{"formula": "Al3PAsSb", "sg": "P3m1", "case": "+2.4% biaxial strain in the (11-20) plane", "xc": "M11-L", "theoretical band gap [eV]": 1.09}
{"formula": "yttrium cobalt ruthenium phosphide Y2CoRu3P4", "sg": "#21", "case": "-1% biaxial strain parallel to (001)", "xc": "r2SCAN+SOC", "theoretical band gap [eV]": 0.00}